Compound; Space group; Case; Method; Remark; Result; measured
hexagonal AuScSi; P-6m2, hexagonal; -; DFT-PBEsol; doubtful; DOS within ~0.4 eV of E_F 0.231 states/eV per atom; -
monoclinic ordered MoS1.75Se0.25; Pm, monoclinic; biaxially strained by -1.5% in the (001) plane; PBE+D3(BJ); -; "longest center-to-vertex distance in the Se coordination polyhedron 2.514 angstrom; strain perpendicular to the (001) plane 0.533 %"; -
orthorhombic Ni9Fe2Mn; Cmmm, orthorhombic; -; DFT-PBEsol; -; longest center-to-vertex distance in the Ni coordination polyhedron 2.506 angstrom; -
orthorhombic SnSi2Ge3; Imm2, orthorhombic; -3% uniaxial deformation along [010], cell otherwise fixed; HSE06@PBE; -; theoretical VBM–CBM gap 0.69 eV; -
trigonal ordered SnSi1.5Ge0.5C2; P3m1, trigonal; biaxially strained by -1.5% in the (0001) plane; DFT (LDA); -; DOS within ~0.2 eV of E_F 0.147 states/eV per atom; -
lacunar spinel GaMo4Se8; -; biaxially strained by +1.2% in the (110) plane; DFT-PBEsol; -; "density 6.881 g/cm3; mean nearest-neighbor separation 2.442 angstrom; shortest bond length from Mo to its first coordination sphere 2.449 angstrom; longest center-to-vertex distance in the Mo coordination polyhedron 2.938 angstrom; strain perpendicular to the (110) plane -1.281 %"; -
FePtNi; Imm2; -; BLYP; -; total magnetic moment per atom 1.30 μ_B/atom; -
tetragonal Hf2SnPb3O9; P4/mmm, tetragonal; -; vdW-DF2; doubtful; electron effective mass m* 0.31 mₑ; -
tetragonal Ti2CN; P4/mmm, tetragonal; +2% uniaxial deformation along [100], cell otherwise fixed; DFT-PBE; -; "electronic density of states at the Fermi level N(E_F) 0.329 states/eV per atom; ⟨v_F⟩ 5.832 10⁵ m/s; ΔE vs. the undeformed cell 6.238 meV atom⁻¹; uniaxial stress (+ tensile, − compressive) 9.805 GPa"; -
DyCrSn; Pnma; -; DFT-PBE; -; ΔE_f -0.27 eV/atom; -
rhombohedral Ga6InAs7; R3m, rhombohedral; at 2 GPa; DFT-PBEsol; -; ΔV/V -2.792 %; -
cubic GaNiPtCu; F-43m, cubic; -; DFT-PBE; -; atomic volume 13.2 Å3/atom; -
CdSnAs2; R-3m; -; PET-OMat-S (machine-learned potential); -; "Hill-averaged shear modulus G_H 20.29 GPa; E_VRH 54.91 GPa; relative energy E_rel (reference: I-42d structure) 139.6 meV atom⁻¹; VRH Poisson's ratio 0.353; longitudinal sound speed in the polycrystalline material 3.639 km/s; transverse sound velocity v_t of the polycrystalline aggregate 1.735 km/s"; CdSnAs2 (I-42d): Young's modulus = 75 GPa, transverse speed of sound = 2.06 km/s
cubic K3As (potassium arsenide); Fm-3m, cubic; +2% (110) biaxial strain, out-of-plane dimension fixed; DFT (LDA); -; theoretical VBM–CBM gap 0.55 eV; -
Li2AgSn; Fm-3m; -; DFT (LDA); -; theoretical VBM–CBM gap 0.00 eV; -
orthorhombic ordered Ga0.2Al0.8As; Imm2, orthorhombic; -; GFN1-xTB (tight binding); -; atomic volume 22.1 Å3/atom; -